DFT results

DFT-r2SCAN predicts that a neutral yttrium vacancy defect (Vac_Y) in YMnGe in Pnma (24-atom cell, from the pure elements) has a defect formation energy of 3.05 eV.
DFT (LDA) predicts that CaCuAs in I4₁md (remark: doubtful: it includes the strain energy of another functional's geometry) has an energy of formation of -0.80 eV per atom.
DFT-r2SCAN predicts that a silicon-for-germanium substitution (Si_Ge) (4-fold site) in Ca₂Cu₄PtGe₃ in C222 (1 in 9) has a lattice constant a of 5.779 Å, a lattice constant b of 5.774 Å, a lattice constant c of 10.23 Å, a mean distance from the doped site to its 4 nearest neighbours of 2.487 Å and a change in volume per atom of -0.468 %.
DFT-HSE06 gives Rb2In2As2O in C2/m a calculated band gap of 1.55 eV.
TASK predicts that Sn₂SiSeS₃ in Cm has a hole mass (harmonic mean over directions) of 0.327 m_e.
DFT-HSE06 predicts that the (010) Ba₂SiO₂S₂ surface in P2₁/m (6.1 Å film) has a calculated smallest direct gap of 4.288 eV.
DFT-PBEsol gives Sr₂Au₆Zn₃ in R-3c a density of states within about 0.4 eV of the Fermi level of 0.363 states/eV per atom.
DFT-PBEsol predicts that a neutral strontium vacancy defect (Vac_Sr) in SrPtZn in P4/nmm (24-atom cell) has a density of states within about 0.4 eV of the Fermi level of 0.347 states/eV per atom.
DFT-PBEsol gives the (100) YScGa surface in Pnma (7.6 Å film) a work function of 3.92 eV.
DFT-r2SCAN gives the (100) FePtNi₂ surface in I-4m2 (3.6 Å film) a work function of 4.86 eV.
DFT-r2SCAN gives a neutral phosphorus vacancy defect (Vac_P) (next to 4 Ga) in ordered Ga₀.₇₅Al₀.₂₅P₀.₇₅As₀.₂₅ in Pm (32-atom cell, from the pure elements) a defect formation energy of 3.71 eV.
DFT-PBEsol predicts that a germanium-for-aluminum substitution (Ge_Al) (next to 6 Al, 4 Co, 2 Ni and 2 Ru) in Ru₂Co₃NiAl₆ in Pmmm (1 in 12) has a substitution energy of 0.60 eV.
DFT-PBEsol predicts that a cadmium-for-silver substitution (Cd_Ag) in Pd₅Au₂Ag in Pbam (1 in 4) has a substitution energy of -0.98 eV.
DFT-r2SCAN gives a neutral manganese vacancy defect (Vac_Mn) in MnRhAsO in P4/nmm (32-atom cell) a density of states within about 0.4 eV of the Fermi level of 0.190 states/eV per atom, a spin polarisation near the Fermi level of 29.44 %, a net spin moment of the cell of 5.425 μB and a largest spin moment on one atom of 4.151 μB.
DFT-PBEsol predicts that O substituting for N in P4N3Cl11 in R3 (1 in 6) has a net spin moment of the cell of 1 μB and a largest spin moment on one atom of 0.209 μB.
r2SCAN+D3(BJ) predicts that ZrClBr2 in Cmcm (remark: doubtful: the cell's symmetry or starting geometry may have kept it from a lower structure) has a density of states within about 0.4 eV of the Fermi level of 0.556 states/eV per atom.
DFT-PBEsol predicts that a niobium-for-titanium substitution (Nb_Ti) in anatase TiO₂ in I4₁/amd (under -1% of biaxial strain in the (001) plane, 10% Nb) has a lattice constant a of 3.736 Å, a lattice constant c of 9.812 Å, a mean distance from the doped site to its 6 nearest neighbours of 1.966 Å and a change in volume per atom of 0.966 %.
DFT-r2SCAN gives a selenium-for-tellurium substitution (Se_Te) in Sb₃Te₂ in R-3m (1 in 26) a density of states within about 0.4 eV of the Fermi level of 0.488 states/eV per atom.
DFT-r2SCAN predicts that a neutral hydrogen vacancy defect (Vac_H) (site 1 of 3) in KH₃O₂ in P2₁/c (24-atom cell) has a calculated gap between filled and empty levels of 1.819 eV.
DFT-PBEsol gives the (10-10) Sc₃RuAl₃Sn₂ surface in P-62m (12.0 Å film) a surface energy of 1.26 J/m².
DFT (LDA) predicts that NbCoPtAl in F222 has a spin polarisation near the Fermi level of 18.00 % and a largest spin moment on one atom of 0.847 μB.
DFT-r2SCAN gives the (001) Co₅Pt₆Ni surface in Immm (16.9 Å film) a density of states within about 0.2 eV of the Fermi level of 0.776 states/eV per atom, a spin polarisation near the Fermi level of -58.32 % and a largest spin moment on one atom of 2.241 μB.
rMS-RPBEl gives the (001) ZrTa₅Ru₆ surface in P2/m (13.6 Å film) a work function of 4.46 eV.
DFT-HSE06 predicts that WO₃ in R-3c has a calculated band gap of 2.12 eV. Experiment gives WO3 (P21/c) a band gap of 2.68 eV (bulk).
DFT-PBEsol predicts that the (100) CaLaZn surface in I4mm (5.4 Å film) has a work function of 3.25 eV.
HSE12+SOC gives the (100) VIr₅ surface in Cmmm (3.8 Å film) a work function of 5.26 eV.
DFT-PBEsol gives a zinc-for-aluminum substitution (Zn_Al) (next to 6 Al, 3 Cu and 3 W) in ordered W₀.₅Mo₀.₅CuAl₄ in P312 (1 in 24) a substitution energy of 0.45 eV.
DFT-r2SCAN gives Ta substituting for Zr in Cs2ZrO3 in Cmcm (1 in 6) a calculated widest gap near the Fermi level of 4.344 eV and a calculated gap between filled and empty levels of 0.000 eV.
DFT-HSE06 predicts that a neutral selenium vacancy defect (Vac_Se) in Pb₃S₂Se in P4/mmm (24-atom cell, from the pure elements) (remark: doubtful: it includes the strain energy of another functional's geometry) has a defect formation energy of 1.99 eV.
r2SCAN+rVV10 gives an antimony-for-manganese substitution (Sb_Mn) in MnNi₃S₄ in P-43m (1 in 4) a substitution energy of 4.80 eV.
N12-SX gives a (100) film of Zr2AlSi2 (about 8 Å thick (on the ordered crystal's own axes), with Sn for the outermost Al) a density of states within about 0.2 eV of the Fermi level of 0.280 states/eV per atom.
OFR2 predicts that the (001) PdCuSn surface in I4/mmm (20.3 Å film) has a work function of 4.45 eV.